| Formula | Space group | Case | Theory | Remark | E_surf [J m-2] |
|---|---|---|---|---|---|
| Be₃Mg₂Cs₂F₁₂(111) slab | P2₁3, cubic | - | DFT (r2SCAN) | - | 0.72 |
| CoY(101̄0) slab | P6₃/mmc, hexagonal | - | DFT (r2SCAN) | - | 1.28 |
| manganese mononitride(110) slab | F4̄3m, cubic | - | DFT (r2SCAN) | - | 1.41 |
| PdMn₃F₈(112) slab | Cmmm, orthorhombic | - | r²SCAN+U | - | 0.64 |
| MnRhAl2 | I4/mmm | (101) surface | DFT-PBEsol | - | 2.14 |
| Heusler MnFe₂Si(111) slab | - | - | DFT (r2SCAN) | - | 2.40 |
| LaMnAsTe | Pmmn | (001) surface | r²SCAN+rVV10 | - | 0.45 |
| K16LiV8Mn7H48 | R3m | (0001) surface | r²SCAN+rVV10 | - | 0.58 |
| CoNi₃O₄(021) slab | Cmmm, orthorhombic | - | DFT (r2SCAN) | - | 1.08 |
| Ti₈CaNa₇Te₁₆(011̄1) slab | P3̄m1, trigonal | - | DFT (r2SCAN) | - | 0.38 |
| V₂LaLiO₆(001) slab | Cmmm, orthorhombic | - | DFT (r2SCAN) | - | 1.01 |
| WAlO₄(311̄) slab | C2/m, monoclinic | - | DFT (r2SCAN) | - | 1.48 |
| needle-like SrHfSe3 | Pnma | (001) surface | r²SCAN+rVV10 | - | 0.70 |
| NiCoGe(0001) slab | P6₃/mmc, hexagonal | - | DFT (r2SCAN) | perhaps lowered by a distortion | 1.41 |
| Mg₁₀Bi₂Te₇(102) slab | P2₁, monoclinic | - | r²SCAN+rVV10 | - | 0.42 |
| KNbMoO6 | P4bm | (100) surface | r²SCAN+rVV10 | - | 0.75 |